RPBE predicts that a near-interface N-Si2 dangling bond in the Si3N4/Si(001) system (3.3 Å into the amorphous Si3N4 from interface 1, total charge 0, reaction: N-H + H′2 → N-H′ + HH′) (remark: one path at one site in one model; not checked against measurements) has an energy of the initial state relative to the neutral passivated site alone and H2 in the gas of 0.83 eV, an energy of the transition state relative to the neutral passivated site alone and H2 in the gas of 3.64 eV and an energy of the final state relative to the neutral passivated site alone and H2 in the gas of 0.55 eV.

B3LYP-D4/C-PCM predicts that the intermediate in the aqueous cleavage of the Si-Si bond of SiH2-Si on an edge of a ten-atom cage cut from silicon and capped with H, as on a (100) face (a cluster model of silicon) by water (3 further explicit waters, in pure water, direct path with no adduct; at this point: with the bond broken and a new group on the center) has a Si-Si distance (bond to the leaving group) of 4.265 Å, a Si-O distance (new bond) of 1.672 Å and an angle between the new bond and the bond to the leaving group of 41 degrees.

HSE predicts that samarium-doped HfO2 in the polar Pca2_1 phase, Sm on 6.25% of cation sites with compensating V_O on 1.56% of O sites (stress-free, one quasi-random Hf30Sm2O63 cell, single domain, axis 1 the long one and 3 along the polarization as counted from fluorite) (remark: not checked against measurements) has an elastic constant C11 of 349 GPa, an elastic constant C22 of 395 GPa, an elastic constant C33 of 392 GPa, an elastic constant C23 of 127 GPa, an elastic constant C13 of 103 GPa and an elastic constant C12 of 136 GPa.

r2SCAN+rVV10//rev-vdW-DF2 predicts that Al/Co-terminated CoAl(110) with adsorbed CH2CH (remark: the same calculation in rev-vdW-DF2 missed its lab check; the slab's lower magnetic state isn't used) has a formation energy (against CH4(g) and H2(g)) of 1.56 eV.

r2SCAN-D4//ωB97X-D3(BJ) predicts that the gas-phase ion-pair dissociation e⁻ + CuO2 → CuO⁺ + O⁻ + e⁻ (remark: not checked against measurements; the double hybrid and the other functionals disagree; a ground state's spin is unsure) has a thermochemical threshold energy at 0 K of 11.19 eV.

HSE06 ΔSCF on r2SCAN+rVV10 geometries gives a C atom (in C6H17HfN2O; bonded to 3 H and N; 3.1 Å above the adsorbate-free surface's top heavy atom) of the adsorbed product of the step O-Hf(NEtMe)3* + H2O → O-Hf(NEtMe)2(OH)* + HNEtMe (earlier: Hf(NEtMe)4 binds at O-H and loses NEtMe as HNEtMe) on silanol-terminated SiO2 (α-cristobalite, (101) face) with 4.9 single ≡Si–OH sites per nm² (coverage 0.61 per nm²) (remark: not checked against measurements; the product may have lower forms) a core-level C 1s binding-energy shift (relative to C bonded to 3 H and N in gaseous Hf(NEtMe)4) of 0.33 eV.

transition-state theory on r2SCAN+rVV10 predicts that one Cl2 molecule in borophosphosilicate glass (Si28B6P4O75, B:P:Si = 3:2:14) (at one cell's bottleneck, in a ring of 5 Si, 1 B, 1 P and 7 O atoms, centred 2.19 Å from the nearest atom of the undisturbed glass, closest contact Cl to B 2.56 Å) (remark: not checked against measurements; the glass is a bond-switching model; uncertain by an order of magnitude or more; a real film may be far more permeable) has a log10 of the permeability in mol/(m s Pa) (that cell's, dilute gas, 200 °C) of -29.5, a log10 of the permeability in mol/(m s Pa) (that cell's, dilute gas, 400 °C) of -25.6 and a log10 of the permeability in mol/(m s Pa) (that cell's, dilute gas, 900 °C) of -21.5.

HISS gives nitrogen incorporated in place of oxygen in an amorphous In-Ga-O network (In-to-Ga ratio of 1 to 2) (at an O site originally bonded to Ga at 1.82 Å, In at 2.10 Å, In at 2.21 Å, Fermi level at the conduction band minimum, against ½N2 and ½O2) (remark: a learned potential made the glass; not checked against measurements, and a related check on crystals missed; one site in one model) a formation energy (charge +1) of 6.69 eV and a formation energy (charge -1) of 3.53 eV.

transition-state theory on rev-vdW-DF2//r2SCAN+rVV10 gives bis(ethylcyclopentadienyl)ruthenium adsorbed on a full inhibitor layer of aniline (bound by aniline + OH* → C6H6N* + H2O; 3.9 per nm²) on non-crystalline Ta2O5 with 4.7 surface OH groups per square nanometer (1.27 nm² cell) (remark: not checked against measurements; one patch of a glass that a learned potential made; the slab has a lower form; with estimated vibrations) a log10 of the rate constant of molecular desorption in s⁻¹ (150 °C) of 11.9.

r2SCAN+rVV10 gives COS adsorbed on bare α-Al2O3(0001) (coverage 0.73 per nm², intact) a shortest bond from adsorbate S to surface Al of 2.29 Å, a shortest bond from adsorbate O to surface Al of 1.95 Å, a shortest bond from adsorbate C to surface O of 1.37 Å, a largest change in S-C bond length on adsorption of 0.164 Å and a largest change in C-O bond length on adsorption of 0.082 Å.

scalar-relativistic PBE0 gives the isolated neutral As–La diatomic system (lowest electronic state found, relative to the separate atoms) (remark: not checked against measurements) an interaction energy (1.3 Å apart) of 65.39 eV, an interaction energy (1.4 Å apart) of 43.49 eV, an interaction energy (1.5 Å apart) of 28.42 eV, an interaction energy (1.6 Å apart) of 17.88 eV, an interaction energy (1.8 Å apart) of 5.554 eV and an interaction energy (2 Å apart) of -0.214 eV.

harmonic transition-state theory on rev-vdW-DF2 gives the reaction CH3CCH* → CH2CCH* + H* on Si-terminated hexagonal MoSi2(10-11) (remark: this method missed its lab check on barriers) a log10 of the forward rate constant in s⁻¹ (200 °C) of 7.6, a log10 of the forward rate constant in s⁻¹ (300 °C) of 8.5, a log10 of the forward rate constant in s⁻¹ (400 °C) of 9.1, a log10 of the backward rate constant in s⁻¹ (300 °C, per site at unit coverages) of 7.3 and a log10 of the reaction probability per collision from the gas (300 °C) of 0.0.

r2SCAN on HSE06 geometries gives N on O's site next to a vacancy of Zn in InGaZnO4 [P2/m] (Ga and Zn ordered in rows, charge -2, spin 1/2, on the O site with 2 Ga and 2 Zn at a mean 2.03 Å, about Cs symmetry, nucleus: O with 2 Ga at 1.82 Å and 1 Zn at 2.15 Å, 3.09 Å from the atom with the most spin) (remark: in a test radical the isotropic part was over 25% off the all-electron value) an isotropic ¹⁷O hyperfine coupling a of -3.27 MHz and an axial ¹⁷O hyperfine coupling b (A∥ = a + 2b) of -1.70 MHz.

r2SCAN-D4//ωB97X-D3(BJ) gives the reaction RhF2(g) + e⁻ → RhF⁻(g) + F(g) (remark: not checked against measurements; a ground state's spin is unsure; an electronic state is unsure) a thermochemical threshold energy at 0 K of 3.19 eV.

a collision-limit estimate on ωB97M(2)//PBE0-D3(BJ) gives the gas-phase reaction WI3 → WI2 + I (remark: not checked against measurements) a log10 of an upper bound on the high-pressure rate constant in s⁻¹ (200 °C) of -16.1, a log10 of an upper bound on the high-pressure rate constant in s⁻¹ (300 °C) of -10.3 and a log10 of an upper bound on the high-pressure rate constant in s⁻¹ (400 °C) of -6.2.

DD-RSH-CAM predicts that Sb replacing Y in YAl3N4 [Cm] (an ordered alloy) (remark: a charge may not be stable) has a transition level above valence band (+2/+1) of 3.12 eV, a transition level below conduction band (+2/+1) of 1.15 eV, a transition level above valence band (+1/0) of 3.28 eV and a transition level below conduction band (+1/0) of 0.99 eV.